Compound; Space group; System; Method; Remark; Result
Co2NiS4; I4_1/amd; nickel-site antimony, 1 out of 4; r2SCAN; -; density of states within about 0.4 eV of the Fermi energy 0.428 states/eV per atom
MnCa2Br6; -; neutral manganese on the calcium site in a sheet, supercell of 27 atoms; LDA; -; IP 6.80 eV
stannite SnZnCu2Se4; -; tin-site antimony, 1 out of 4; LAK; doubtful: it includes the strain energy of another functional's geometry; substitution energy E_sub 1.14 eV
MoV5; Cmmm; -; SCAN+rVV10; -; density of states within about 0.4 eV of the Fermi energy 1.340 states/eV per atom